[transition-state theory on r2SCAN+rVV10] amorphous SiO2 with 4.1 OH per nm², reaction C5H9O2* + H* → tBuCOOH at a full inhibitor layer of pivalic acid (bound by tBuCOOH + OH* → C5H9O2* + H2O; 2.8 per nm²), 1.45 nm² cell (remark: this method missed its lab check on layers' densities and losses; one patch of a glass that a learned potential made; the slab has a lower form; with estimated vibrations): Arrhenius activation energy of desorption of the gaseous product (250 °C) = 0.73 eV, log10 of the prefactor of desorption of the gaseous product in s⁻¹ (250 °C) = 16.9, log10 of the rate constant of desorption of the gaseous product in s⁻¹ (250 °C) = 9.9
[transition-state theory on HSE06-D3(BJ)//r2SCAN+rVV10] amorphous HfO2 with 6.7 OH per nm², reaction [C4H10O3P]H* + HfI4 → [C4H10O3P]HfI3* + HI at a full inhibitor layer of butylphosphonic acid (bound by BuPO3H2 + OH* → PC4H10O3* + H2O; 3.3 per nm²), 1.19 nm² cell, gas at 10 Pa (remark: not checked against measurements; one patch of a glass that a learned potential made; with estimated vibrations): Arrhenius activation energy of desorption of the gaseous product (250 °C) = 0.58 eV, log10 of the rate constant of desorption of the gaseous product in s⁻¹ (250 °C) = 9.9
[transition-state theory on ωB97M-V//r2SCAN+rVV10] amorphous Al2O3 with 7.2 OH per nm², reaction O-H* + HfCp2Cl2 → O-Hf(C5H5)2Cl* + HCl (HfCp2Cl2 = dichlorobis(cyclopentadienyl)hafnium), 1.11 nm² cell, gas at 10 Pa (remark: not checked against measurements; one patch of a glass that a learned potential made; the slab has a lower form; with estimated vibrations): Arrhenius activation energy of desorption of the gaseous product (250 °C) = 0.22 eV, log10 of the rate constant of desorption of the gaseous product in s⁻¹ (250 °C) = 12.6
[transition-state theory on rev-vdW-DF2//r2SCAN+rVV10] a-Ta2O5 (4.7 OH/nm²), reaction [C4H9S]* + MoO2Cl2 → Cl* + [C4H9S]MoO2Cl at a full inhibitor layer of butanethiol (bound by BuSH + OH* → C4H9S* + H2O; 3.1 per nm²), at a gas pressure of 10 Pa, in a 1.27 nm² simulation cell (remark: not checked against measurements; one patch of a glass that a learned potential made; the slab has a lower form; with estimated vibrations): Arrhenius activation energy of desorption of the gaseous product (400 °C) = 1.02 eV, log10 of the rate constant of desorption of the gaseous product in s⁻¹ (400 °C) = 12.8
[transition-state theory on optB88-vdW//r2SCAN+rVV10] non-crystalline Si3N4 with 4.3 surface NH2 and 4.3 surface NH per square nanometer, reaction [C5H7O2]* + Ru(dmbd)(CO)3 → [C5H7O2]Ru(dmbd)(CO)2* + CO (Ru(dmbd)(CO)3 = tricarbonyl(2,3-dimethylbutadiene)ruthenium) at a full inhibitor layer of acetylacetone (enol) (bound by Hacac + NH2* → C5H7O2* + NH3; 3.4 per nm²), less one molecule per cell,, at a gas pressure of 10 Pa, in a 1.16 nm² simulation cell (remark: not checked against measurements; its edge-sharing tetrahedra may be unusually reactive; one patch of a glass that a learned potential made; the slab has a lower form; with estimated vibrations): Arrhenius activation energy of desorption of the gaseous product (250 °C) = 0.20 eV, log10 of the rate constant of desorption of the gaseous product in s⁻¹ (250 °C) = 12.3